Simulation summary

r2SCAN predicts that the (11-20) Au2MgSrGe2 surface (P-3m1, No. 164) (film 6.6 angstroms in thickness) has an average nearest-neighbor distance ⟨d_NN⟩ of 2.702 angstrom, a vertical distance between the film's topmost and bottommost nuclei of 4.992 angstrom and a shortest nearest-neighbor distance of 2.572 angstrom. r2SCAN predicts that the (100) MgSrGe surface (Pnma, No. 62) (film 15.5 angstroms in thickness) has an average nearest-neighbor distance ⟨d_NN⟩ of 2.895 angstrom, a vertical distance between the film's topmost and bottommost nuclei of 14.75 angstrom and a shortest nearest-neighbor distance of 2.597 angstrom. r2SCAN predicts that the (110) Ni2TaMg surface (P4/mmm, No. 123) (film 4.3 angstroms in thickness) has an average nearest-neighbor distance ⟨d_NN⟩ of 2.429 angstrom, a vertical distance between the film's topmost and bottommost nuclei of 2.219 angstrom and a shortest nearest-neighbor distance of 2.344 angstrom. r2SCAN predicts that the (11-20) surface of Ni2SnSb (P-6m2) (3.9 Å film) has an average nearest-neighbor distance ⟨d_NN⟩ of 2.499 angstrom, a vertical distance between the film's topmost and bottommost nuclei of 2.825 angstrom and a shortest nearest-neighbor distance of 2.484 angstrom. r2SCAN gives the (010) In5AgLa6 surface (Cmmm, No. 65) (film 8.2 angstroms in thickness) an average nearest-neighbor distance ⟨d_NN⟩ of 3.358 angstrom, a vertical distance between the film's topmost and bottommost nuclei of 5.731 angstrom and a shortest nearest-neighbor distance of 3.325 angstrom. r2SCAN predicts that the (100) AlAg2 surface (C2/m, No. 12) (film 4.9 angstroms in thickness) has an average nearest-neighbor distance ⟨d_NN⟩ of 2.575 angstrom, a vertical distance between the film's topmost and bottommost nuclei of 3.473 angstrom and a shortest nearest-neighbor distance of 2.564 angstrom. PBEsol predicts that the (110) surface of VIrCuGa (F-43m) (10.5 Å film) has an average nearest-neighbor distance ⟨d_NN⟩ of 2.494 angstrom, a vertical distance between the film's topmost and bottommost nuclei of 8.689 angstrom and a shortest nearest-neighbor distance of 2.403 angstrom. PBEsol gives a film, in (010) orientation, of magnesium telluride (MgTe) (around 14 angstroms thick, outermost tellurium swapped out for sulfur) an average nearest-neighbor distance ⟨d_NN⟩ of 2.617 angstrom, a separation of the outermost nuclei along the surface normal of 10.64 angstrom and a first-neighbor distance from a substitutional site to the film's host atoms of 2.419 angstrom.